Ba$_{5}$Ge$_{2}$N$_{6}$ (P2$_{1}$2$_{1}$2$_{1}$)
functional: DFT-r2SCAN
magnetic moment: 0.00 μ_B/atom

CuCd$_{2}$GaTe$_{4}$ (I$\bar{4}$2m), (110) surface
functional: HSE06, as a correction to r²SCAN+rVV10
HSE06-calculated ionization energy (IE): 5.41 eV
electron affinity χ of the lowest-energy surface calculated with HSE06: 3.90 eV

lithium strontium orthosilicate (P3$_{1}$21)
functional: DFT-r2SCAN
calculated density: 3.56 g/cc
decomposition energy (negative if stable): -20 meV/atom
crystal binding energy relative to isolated atoms: 5.52 eV/atom

dititanium carbide (P4$_{2}$/mnm)
functional: DFT-r2SCAN
shear elastic modulus: 115 GPa
Young modulus: 289 GPa

SmRhH$_{3}$ (Cmcm)
functional: DFT-r2SCAN
enthalpy of formation: -0.68 eV/atom

Ba$_{2}$ZnAs$_{2}$ (Ibam)
functional: r²SCAN+rVV10
enthalpy of formation: -1.17 eV/atom

MgZn$_{3}$Te$_{4}$ (I$\bar{4}$2m)
functional: r²SCAN+rVV10
V/N: 29.4 Å³ per atom

MgRu$_{2}$Sb (Fm$\bar{3}$m), (210) surface
functional: r²SCAN+rVV10
surface energy per unit area: 2.22 J/m2

Nb$_{2}$OF$_{8}$ (C2/m)
functional: DFT-HSE06
theoretical minimum direct band gap: 4.84 eV
theoretical energy gap including spin-orbit interaction: 4.81 eV

Ca24Mg7SnO32 (Fmmm)
functional: DFT-r2SCAN
compression modulus: 122 GPa

ScInO$_{3}$ (Ibca)
functional: DFT-r2SCAN
ε$_{elec}$ from r2SCAN: 4.20

Ti$_{2}$ReIn (Fm$\bar{3}$m)
functional: DFT-r2SCAN
calculated density: 9.91 g/cc
decomposition energy (negative if stable): 141 meV/atom
crystal binding energy relative to isolated atoms: 5.10 eV/atom
density of states at the Fermi level: 0.33 per eV per atom